Computed values

r²SCAN gives the rubidium chromium tin telluride Rb2CrSnTe4 (I222, No. 23) a maximum on-site magnetic moment of 3.67 μB, a magnetization of 0.00 T and a min(E_non-FM) − E_FM of -28 meV per magnetic atom.
Experiment gives TiNi (phase not stated) a formation enthalpy of -66.53 kJ/mol (298 K). r²SCAN predicts that nitinol (P-3, No. 147) has a formation energy per atom of -0.37 eV atom⁻¹.
PBEsol+DMFT at 600 K gives the strontium iron tantalum oxide Sr2FeTaO6 (P21/c, No. 14) a magnetic-ion contribution to the states at the poorer edge of that gap of 8 %.
Experiment gives ZnCl2 (phase not stated) a density of 2.907 g/cm³ (298 K) and a cohesive energy of 2.73 eV per atom (heats of formation). r²SCAN gives zinc chloride (I41/amd, No. 141) a mass per unit volume of 3.41 g/cm³, a decomposition energy (negative if stable) of 92 meV/atom and a cohesive energy per atom of 2.64 eV atom⁻¹.
HSE predicts that T′-La2PdO4 has a calculated band gap of 0.57 eV.
r²SCAN gives the potassium silver oxide K4Ag3O4 (I4/mmm, No. 139) a mass per unit volume of 3.70 g/cm³, a cohesive energy per atom of 2.91 eV atom⁻¹ and an electronic DOS g(E_F) of 0.181 per eV per atom.
GGA-PBE gives LaMgCu2 intermetallic (P63/mmc, No. 194) a K_0 of 55 GPa.
r²SCAN gives potassium trifluoroargentate(II) (P21/c, No. 14) a mass per unit volume of 4.25 g/cm³, a decomposition energy (negative if stable) of -27 meV/atom and an electronic DOS g(E_F) of 0.17 per eV per atom.
r²SCAN gives the calcium lanthanum gold germanide CaLaAu2Ge2 (P-6m2, No. 187) a net spin moment of 0.00 Bohr magnetons per atom.
r²SCAN predicts that Ta4Ir3Pd intermetallic (P4/mmm, No. 123) has a formation energy per atom of -0.56 eV atom⁻¹.
G0W0 with the Bethe-Salpeter equation (from r2SCAN) gives BaAl2H8 (R-3m) an energy of the lowest-lying direct excitonic state at the G₀W₀+BSE level of 5.99 eV and a calculated exciton binding energy included in the optical gap of 0.66 eV.
r²SCAN gives the rubidium scandium chromium oxide RbScCr2O8 (C2/m, No. 12) a calculated band gap of 2.72 eV.
When Nb2CP (P63/mmc) is measured, the density is 7.09 g/cm³ (theoretical density from lattice parameters). r²SCAN gives Nb2CP (P63/mmc) a mass per unit volume of 6.96 g/cm³, a cohesive energy per atom of 6.85 eV atom⁻¹ and an electronic DOS g(E_F) of 0.33 per eV per atom.
r²SCAN predicts that the potassium sodium cobalt oxide KNaCo2O4 (I-4, No. 82) has a volume of 13.7 Å³ per atom.
HSE gives Ba2AuO2Cl (R-3m, No. 166) a calculated band gap of 3.52 eV.
r2SCAN+rVV10 gives the strontium gold oxide SrAu2O2 (I41/amd, No. 141) a net spin moment of 0.00 Bohr magnetons per atom.